orthorhombic NbOSe (#65); WC; near-Fermi-level density of states (DOS, window half-width ≈ 0.2 eV) 0.555 states/eV per atom